K3UF7 [I41/a] by r2SCAN+U → mean Bader basin volume (K) 19.5 Å³, mean Bader basin volume (U) 16.5 Å³, mean Bader basin volume (F) 16.7 Å³
ErCrO4 [I41/a] by r2SCAN+U → elastic constant (C11) 279 GPa, elastic constant (C12) 146 GPa, elastic constant (C13) 106 GPa, elastic constant (C33) 236 GPa, elastic constant (C44) 63.0 GPa, elastic constant (C66) 73.6 GPa
Ge2SeS [P21/m] by r2SCAN+rVV10 → bulk modulus 30 GPa
ScFe4P12 [Im-3] by DFT (r2SCAN) → plasma frequency 1.60 eV, rms Fermi velocity 1.73 ×10⁵ m/s, resistivity times mean free path 39.0 ×10⁻¹⁶ Ω m²
K2EuIO6 [Fm-3m] by hybrid DFT (HSE06) → theoretical least direct gap 2.97 eV
RbNiPaTe3 [P21/m] by hybrid DFT (HSE06) → theoretical band gap 0.77 eV
Ta3Ag [Cmmm] by DFT (r2SCAN) → states at the Fermi level per eV per atom of its element (Ta 5d) 0.80, states at the Fermi level per eV per atom of its element (Ag 4d) 0.062
Ti2GeH [I4/mcm] by DFT (r2SCAN) → theoretical band gap 0.00 eV